Simulation summary

Formula  Space group  Theory  Result  lab value
hexagonal MnPtGa  P63/mmc  r2SCAN  volumetric mass density 11.75 g/cm^3; formation energy with respect to competing phases -38 meV per atom; E<sub>coh</sub> per atom 4.57 eV/atom; electronic density of states at the Fermi level N(E<sub>F</sub>) 0.30 per eV per atom  -
S1 Sb3 Te2  #164  vdW-DF3-opt2  volumetric mass density 6.03 g/cm^3; formation energy with respect to competing phases 7 meV per atom; electronic density of states at the Fermi level N(E<sub>F</sub>) 0.02 per eV per atom  -
S5 Sb1 Sc2  #5  r²SCAN+rVV10  volumetric mass density 3.34 g/cm^3; formation energy with respect to competing phases 48 meV per atom; E<sub>coh</sub> per atom 4.76 eV/atom  -
Mg5CrAs4  Pm  r²SCAN+rVV10  volumetric mass density 3.82 g/cm^3; E<sub>coh</sub> per atom 3.12 eV/atom; electronic density of states at the Fermi level N(E<sub>F</sub>) 0.224 per eV per atom  -
α-lithium iron(III) phosphate  -  r²SCAN+U  volumetric mass density 3.12 g/cm^3; formation energy with respect to competing phases -6 meV per atom  -
Ce1 N2 P2 Th2  #166  r2SCAN  volumetric mass density 7.80 g/cm^3; formation energy with respect to competing phases -8 meV per atom; E<sub>coh</sub> per atom 6.41 eV/atom  -
Al5 P1 Sr3  #59  r2SCAN  volumetric mass density 3.10 g/cm^3; formation energy with respect to competing phases 25 meV per atom; E<sub>coh</sub> per atom 3.49 eV/atom; electronic density of states at the Fermi level N(E<sub>F</sub>) 0.21 per eV per atom  -
CuCd4O5  I4/m  r²SCAN+U  volumetric mass density 7.98 g/cm^3; formation energy with respect to competing phases 69 meV per atom  -
tenorite (copper monoxide)  -  r²SCAN+U  volumetric mass density 6.22 g/cm^3; formation energy with respect to competing phases 9 meV per atom  density 6.4 g/cm³ (monoclinic, 298 K)
Mo1 Ti4  #87  PBEsol  volumetric mass density 5.89 g/cm^3; formation energy with respect to competing phases 21 meV per atom; electronic density of states at the Fermi level N(E<sub>F</sub>) 1.60 per eV per atom  -
La3V6Ge5  P2/m  r2SCAN  volumetric mass density 6.51 g/cm^3; E<sub>coh</sub> per atom 4.80 eV/atom; electronic density of states at the Fermi level N(E<sub>F</sub>) 0.674 per eV per atom  -
Co3 Dy1 Fe2  #186  r2SCAN  volumetric mass density 9.01 g/cm^3; formation energy with respect to competing phases 155 meV per atom; electronic density of states at the Fermi level N(E<sub>F</sub>) 0.79 per eV per atom  -